Simulation summary

formula  symmetry  functional  remark  CBM effective mass [m₀]
PbHgSSe  P3m1  optB86b-vdW  doubtful  0.22